[r²SCAN+rVV10] VSbI2 in P-3m1: net magnetic moment μ = 0.00 μB per atom
[r2SCAN] (110) MgAl2SiP4 surface in Pmn21: specific surface energy = 0.84 J/m²
[r2SCAN] ReZn5Al in Immm: bulk modulus B0 = 131 GPa
[r2SCAN] Ca6PbSiO2 in Fm-3m (remark: without spin-orbit coupling): theoretical energy band gap = 0.20 eV
[r2SCAN] KTi4As3O2 in P4/mmm: volume per atom = 18.0 A^3/atom
[HSE06] half-Heusler ZrIrSb: volume per atom = 20.9 A^3/atom
[r²SCAN+U] V3As2O9 in P4bm: E_f = -2.06 eV/atom
[r²SCAN+U] CsRbNaFeF6 in F-43m: maximum atomic magnetic moment μ_max = 4.10 μB, magnetization = 0.00 T, min(E_non-FM) − EFM = -1 meV per magnetic atom
[HSE06] lithium metathioborate in I-42d: theoretical energy band gap = 3.38 eV
[r2SCAN] GdZr6NbO16 in P1: bulk modulus B0 = 150 GPa
[r²SCAN+rVV10] Ti2ON2 in P1: ρ_calc = 4.46 g/cm^3, E_compound − E_competing phases = 62 meV atom⁻¹, E_coh per atom = 6.65 eV/atom
[r2SCAN] (110) Mg13Hg4Al12 surface in I-43m: work function Φ = 3.85 eV
[r2SCAN] Pt2Hf5N4 in R-3m: bulk modulus B0 = 229 GPa
[r2SCAN] ordered Mg0.5Cd0.5As2 in P21/c: bulk modulus B0 = 46 GPa
[r2SCAN] (11-20) Ta8Os3Ir5Be3Al3Sn5 surface in R3m: work function Φ = 4.45 eV
[r²SCAN+rVV10] CsNaBa2Hg2Te2Se2F2 in Cm: net magnetic moment μ = 0.00 μB per atom